Within TASK, interstitial O near the interface of amorphous Al2O3 on amorphous In3GaZn2O8 (1.4 Å into the amorphous Al2O3 from interface 2, bonded to 1 Al + 2 O at charge +2, bonded to 3 Al + 1 In at charge -2) (remark: one site in one model; the glass itself may hold the carrier; includes a wider rearrangement of the stack; the same calculation in HSE06 missed its lab check) is found to have a transition level above valence band of amorphous In3GaZn2O8 (0/-2) of 0.45 eV.
the reaction cyclo[C(O)CHCH2CHCHCHCHCH]* → cyclo[CCHCH2CHCHCHCHCH]* + O* on Rh(100) was studied in RPBE//rev-vdW-DF2 (remark: not checked against measurements), where its reaction energy (each species adsorbed separately) equals 0.52 eV.
A free-standing 0.71 nm thick (111) film of Au (Fm-3m) (3 atomic layers, with 6.8 N atoms/nm² adsorbed in an ordered layer on the top face, 300 K, current along [1-21]) was studied in r2SCAN (remark: not checked against measurements; the adsorbed layer is unstable against desorbing as molecules), where its ballistic conductance per width equals 5.32 G₀/nm, its ballistic conductance per cross-sectional area equals 0.576 ×10¹⁵ S/m², its ratio to the bulk's ballistic conductance per area equals 0.666, its ratio to the bulk's conductivity (at the same constant relaxation time) equals 0.351 and its ratio to the clean film's ballistic conductance (along the same crystal direction) equals 0.642.
Within HSE06, a regular Si-N bond near the interface of Si3N4 on the polar faces of Al0.25Ga0.75N (1.1 Å into the amorphous Si3N4 from interface 2, the N face, (000-1), of Al0.25Ga0.75N against Si3N4, total charge 0, reaction: Si-N + HF → Si-F + H-N) (remark: one path at one site in one model; the bonds that change differ from those named; may include a change elsewhere in the stack; not checked against measurements) is found to have an energy of the initial state relative to the neutral site alone and HF in the gas of -0.28 eV, an energy of the transition state relative to the neutral site alone and HF in the gas of 2.80 eV and an energy of the final state relative to the neutral site alone and HF in the gas of -0.70 eV.
Within DD-PBE0 on HSE06 geometries, the Nb_Hf-La_Hf associate in monoclinic HfO2 (charge -1, spin 1/2, about C1 symmetry, nucleus: Hf with 7 O at 2.05 to 2.23 Å, 3.38 Å from the atom with the most spin) is found to have a net spin on the atom (in its Voronoi cell) of 0.006 electrons.
An O atom (bonded to 1 C at 1.34 Å and 1 Si at 1.73 Å with an angle of 117°; 1.4 Å from the defect's centre; 0.3 Å into the amorphous SiO2 from the interface) at a Si vacancy (charge +2; 0.7 Å into the 4H-SiC from the interface) in a stack of SiO2 on 4H-SiC(11-20) was studied in HSE06 (remark: one small model of the interface; includes a wider rearrangement of the stack; atoms move off their sites), where its intrinsic-atomic-orbital (IAO) charge of O (ground state) equals -0.55 e.
Within RPBE on r²SCAN geometries, magnesium diffusing by the vacancy mechanism in cubic ZrN (Fm-3m) (substitutional on the Zr site, paired with a Zr vacancy, chemical potentials limited by the elemental phases or spontaneous vacancy formation, competing compounds neglected) (remark: the same calculation in r2SCAN missed its lab check; diffusion in real samples may be far faster) is found to have an activation energy of diffusion with equilibrium vacancies (Zr-rich) of 5.78 eV and an activation energy of diffusion with equilibrium vacancies (N-rich) of 3.81 eV.
Within r2SCAN, the Pd_i defect in rutile GeO2 (P4_2/mnm) (in the energetically most favorable arrangement on its migration route) (remark: not checked against measurements) is found to have a lowest principal value of the elastic dipole (positive if it expands the crystal) (charge +2, Fermi level at the valence band top) of 17.1 eV, a middle principal value of the elastic dipole (positive if it expands the crystal) (charge +2, Fermi level at the valence band top) of 27.9 eV and a highest principal value of the elastic dipole (positive if it expands the crystal) (charge +2, Fermi level at the valence band top) of 44.5 eV.
a Ge dangling bond (backed by two Ge and one Si) with added NH2 near the interface of SiO2 on relaxed Si0.25Ge0.75(001) (depth in Si0.25Ge0.75 = 0.5 Å, relative to interface 2) was studied in HSE06 (remark: one site in one model; the site was built around H, so may be tight; a lower structure may be missing; not checked against measurements), where its binding energy (positive if bound) relative to a free NH2 radical (charge 0 before and after) equals 2.92 eV, its binding energy (positive if bound) relative to a free NH2 radical (Fermi level at the VBM of Si0.25Ge0.75) equals 2.92 eV, its binding energy (positive if bound) relative to a free NH2 radical (Fermi level at mid-gap of Si0.25Ge0.75) equals 2.52 eV and its binding energy (positive if bound) relative to a free NH2 radical (Fermi level at the CBM of Si0.25Ge0.75) equals 2.10 eV.
Within HSE06, interstitial H near the interface of pseudomorphic In0.5Ga0.5P on GaAs(001) (5.3 Å into the In0.5Ga0.5P from interface 1, bonded to 1 P at charge +1, bonded to 1 Ga at charge -1, Fermi level at the VBM of GaAs, against H2 molecules) (remark: one site in one model; its depth differs with its charge; not checked against measurements) is found to have a formation energy (charge +1) of 0.67 eV and a formation energy (charge -1) of 2.40 eV.
cubic BN (F-43m) with C on 1.56% of the B sites (1.3×10²¹ cm⁻³) (periodic array of neutral dopants, at the undoped r2SCAN lattice, site symmetry 3m, no spin-orbit coupling) was studied in LAK on r²SCAN geometries (remark: not checked against measurements), where its magnetic moment per dopant equals 1 μB, its magnetic moment on C equals 0.46 μB and its magnetic moment on C's neighbors equals 0.13 μB.
Within a mean-field microkinetic model on rev-vdW-DF2 (worse than guessing on published processes), Ir growth on Ir(211) by thermal ALD with alternating Ir(EtCp)(chd) and NH3 pulses (doses: 10 Pa for 2 s then 100 Pa for 10 s, with 5 s purges, chd: 1,3-cyclohexadiene) (remark: this model missed its lab check; every site acts as a step edge in the model; the precursor already loosens a ligand as it lands; the model has no sink for the precursor's carbon, so any that stays limits growth; rests on which adsorbates are assumed to crowd each other; the precursor may go on decomposing, so the real window may end far lower; the film may be impure; by-products leave only because the model's crowding weakens their binding) is found to have a lowest temperature of the ALD window (scanned from 50 to 400 °C) of 400 °C.
Within HISS, the F_i-Va_Si associate in 4H-SiC (Si(k) site, total magnetization 2 μ_B (q = -1) and 1 μ_B (q = -2)) (remark: the spin is unsure) is found to have a mass-weighted displacement ΔQ between the charge states (-1/-2) of 1.23 amu^½ Å and a largest displacement of an atom between the charge states (-1/-2) of 0.21 Å.
Within PBEsol, F diffusion along the Σ3 (110) twist grain boundary in bcc W (remark: the same calculation in r2SCAN missed its lab check) is found to have an energy of the substitutional F above the most stable state of F there of 0.00 eV and an energy of the interstitial F above the most stable state of F there of 0.37 eV.
Within r²SCAN+rVV10, a rearranged form of α-cristobalite SiO2(101) with NH2, after adsorbing 3.7 HF per nm² (1.63 nm² cell) (remark: the surface is metastable, as it has a lower form) is found to have a mean Bader charge (added H bonded to 1 N) of 0.40 e and a mean H-N bond length (added H bonded to 1 N) of 1.018 Å.
cubic CoFe (Pm-3m) (under uniaxial tension along [111], all other stress components relaxed) was studied in RPBE (remark: past the first instability in PBEsol), where its true tensile stress (at 35% tensile strain) equals 24.6 GPa.
An ordered monolayer of the alkene C13H24 (Si-H* + R-CH=CH2 → Si-CH2CH2R*, R = undec-10-enyl) on H-terminated Si(111) (one H per surface Si atom) (3.91 molecules/nm², 2 per cell) was studied in rev-vdW-DF2 (remark: this kind of calculation missed its lab check), where its monolayer thickness (from the uncoated surface's top atom to the molecules', not counting H) equals 12.4 Å.
Within DD-PBE0 on HSE06 geometries, the Mg_Al-F_O associate in α-Al2O3 (R-3c) (charge +1, spin 1/2, about C1 symmetry, nucleus: O with 4 Al at 1.87 to 2.03 Å, 2.49 Å from the atom with the most spin) (remark: HSE06, which gave the structure, may spread the hole too far) is found to have an isotropic ¹⁷O hyperfine coupling a of -17.9 MHz, an axial ¹⁷O hyperfine coupling b (A∥ = a + 2b) of -21.7 MHz, a quadrupole coupling eQVzz/h of ¹⁷O of -0.99 MHz and a net spin on the atom (in its Voronoi cell) of 0.122 electrons.
Within RPBE//rev-vdW-DF2, the reaction Ru(CH2CHCHCH2)(PhEt)* → Ru(PhEt)* + CH2CHCHCH2* on Ru(10-11) (PhEt: ethylbenzene) (remark: an adsorbate's ring lies on the surface, and has nearly left its metal) is found to have an activation barrier from the adsorbed reactant of 0.12 eV.
Within ωB97M-V/SMD//B3LYP-D4, the reaction SiF3-Si(OH)3 + F⁻ (Si-Si cleavage, aqueous, Si cluster model) (3 extra explicit H2O, [etchant] = 1 M, associative pathway) (remark: this method missed its lab check; the change with temperature is unreliable) is found to have a Gibbs energy barrier at 80 °C (largest rise from the reactants or any minimum reached first) of 90.9 kJ/mol and a log10 of the Eyring rate per bond in s⁻¹ (80 °C, 1 mol/L of etchant) of -0.6.
Within r2SCAN, O-vacancy defect in an a-In-W-O film composition of In:W = 14:1 (atomic) (per-site values, averaged) (remark: a learned potential made the glass; probably too shallow; leaves out levels buried in the valence band, so may be too shallow; some of its traps are shallow in r2SCAN, and may ionise in a larger cell) is found to have a filled Kohn-Sham defect level relative to the conduction band minimum (charge 0) of -0.41 eV.
gaseous CClBr2I (name: dibromochloroiodomethane) was studied in binary-encounter-Bethe (BEB) theory on G0W0 levels//ωB97X-D3(BJ) (remark: not checked against measurements), where its electron energy at the peak of the ionization cross section equals 62 eV.
Within rev-vdW-DF2, CN adsorbed on Ni-terminated δ-Ni2Si(100) (axes b < a < c) precovered with 7.6 Si per nm² (1.05 nm² cell) (remark: this method missed its lab check on clean surfaces) is found to have a formation energy (against CH4(g), NH3(g) and H2(g)) of 2.59 eV and a change in adsorption energy from the clean surface (positive if weaker) of 0.64 eV.
Within HSE06 on r²SCAN geometries, an O atom (bonded to 3 In and 1 Zn; 3.92 Å from the defect) at an O vacancy holding two H (charge 0; as two H on metals; the missing O was bonded to 4 In; nearest metals In at 2.1 Å, In at 2.3 Å, In at 2.4 Å, In at 2.8 Å and Zn at 3.7 Å) in amorphous In-Zn oxide (In:Zn = 2:1) (remark: such values missed their lab check; a learned potential made the glass; the sign means little, as η is near 1) is found to have a quadrupole coupling C_Q of ¹⁷O of -3.38 MHz.